PBEsol ΔSCF on HSE06 geometries predicts that an N atom (bonded to 3 Si at 1.71 to 1.78 Å; 3.4 Å from the defect's centre; 3.7 Å into the amorphous Si3N4 from the interface) at an N vacancy (charge -3; 5.8 Å into the amorphous Si3N4 from the interface) in a stack of SiO2 on Si3N4 (remark: atoms' shifts narrowly missed their lab check; one small model of the interface; atoms move off their sites) has a N 1s CLS, screening part (ref. mean line inside defect-free a-Si$_{3}$N$_{4}$) of -0.05 eV. r2SCAN ΔSCF on r2SCAN+rVV10 geometries predicts that a surface N atom (bonded to 2 H and Al, and to Al of the adsorbate; donating 2 H bonds to N; 0.1 Å above the adsorbate-free surface's top heavy atom) beside intact adsorbed AlMe2(OiPr) on AlN(0001), with NH2 on three in four of the top Al atoms and NH3 on the rest (coverage 1.00 per nm²) (remark: its lab check passed, but had no case like this; the slab has an unscreened polarization field) has a N 1s core-level shift from the substrate line (final-state part only) of 0.74 eV. PBEsol ΔSCF on HSE06 geometries gives an N atom (bonded to 4 Ga at 1.89 to 2.05 Å; 4.7 Å from the defect's centre; 1.2 Å into the GaN from the interface at the N face (000-1) of GaN) at an N vacancy (charge +3; 5.9 Å into the GaN from the interface at the N face (000-1) of GaN) in a stack of SiO$_{2}$/GaN (polar faces) (remark: atoms' shifts narrowly missed their lab check; one small model of the interface) a core-hole relaxation part of the N 1s chemical shift with respect to the mean line inside the defect-free GaN of 0.15 eV. PBEsol ΔSCF on HSE06 geometries predicts that an N atom (bonded to 3 Ga at 1.97 to 2.02 Å and 1 Al at 2.04 Å; 2.6 Å from the defect's centre; 0.7 Å into the Al0.25Ga0.75N from the interface at the N face (000-1) of Al0.25Ga0.75N) at an O vacancy (charge +2; 1.1 Å into the amorphous Al2O3 from the interface at the N face (000-1) of Al0.25Ga0.75N) in a stack of Al$_{2}$O$_{3}$ layer on the (0001) surface of Al$_{0.25}$Ga$_{0.75}$N (remark: atoms' shifts narrowly missed their lab check; one small model of the interface; the glass has partly ordered; includes a wider rearrangement of the stack) has a ΔE$_{B}$^final(N 1s), screening term only, vs. the same atom without the defect of -0.13 eV.